Simulation summary

## SnP2Se6 in P-31c, start: r²SCAN
G0W0 from r2SCAN results
least direct gap by G0W0 from r2SCAN: 1.40 eV
excess of the least direct gap over the band gap by G0W0 from r2SCAN: 0.16 eV